{"formula": "TiGe3N4O2", "sg": "P1", "xc": "GGA-PBEsol", "energy of mixing from Ti2N2O and Ge2N2O in the Cmc21 structure [meV/atom]": 26.63}